Calculated properties

O at the asymmetric Σ75 52.2° GB with planes (3 -4 0)/(2 -11 10) in face-centred cubic Cu, putative ground state, 8.34 solutes/nm² by r2SCAN (remark: not checked against measurements; a lower structure may exist) → mean solute segregation energy relative to the most stable bulk Cu site (negative for binding) -1.28 eV
substitutional bismuth at the Hf site in the 180° polarization domain wall lying on (010) in Pca2_1 Hf0.5Zr0.5O2, wall: locally Pbca with tetragonal pattern reversed and polar layers in register, cation order: alternating planes along c, charge: -1, defect position: (0, 0, 0) in nonpolar parent cell, wall area per defect: 53 Å², wall motion: O crosses cation plane by r2SCAN on r2SCAN+rVV10 geometries (remark: not checked against measurements; uncorrected for its images' field, which can attract the wall) → E_a for the wall step through the defect, easier direction 0.845 eV, ΔE‡ of the domain-wall step through the defect, harder direction 0.911 eV, largest overall uphill energy for the domain wall to get past the defect, easier of the two directions 0.848 eV, overall barrier to wall passage through the defect, higher-barrier direction 0.920 eV
reaction of HCl with Ge(OH)3–OGe(OH)3 (model compound for GeO2) that cleaves the Ge–O linkage in aqueous solution, with 3 extra water molecules treated explicitly, 1 mol L⁻¹ preassembled etchant, via an associative pathway by r2SCAN-D4/SMD//B3LYP-D4 (remark: this method missed its lab check) → free energy of the pre-reaction complex with respect to the isolated reactants at 25 °C -0.2 kJ/mol, ΔG of the first intermediate (adduct) vs. separated reactants at 25 °C 15.4 kJ/mol, relative Gibbs energy of the adduct INT2 (25 °C, separated reactants as zero) 12.6 kJ/mol, Gibbs energy ΔG of the Ge–O bond-breaking transition state TS3 at 25 °C referenced to infinitely separated reactants 24.2 kJ/mol, ΔG of the product complex vs. separated reactants (25 °C) 7.0 kJ/mol
dissociative attachment process e + CHClBrI → I⁻ + CHClBr in the gas phase by CCSD(T)//ωB97X-D3(BJ) (remark: not checked against measurements) → E_th (thermochemical, 0 K) -1.06 eV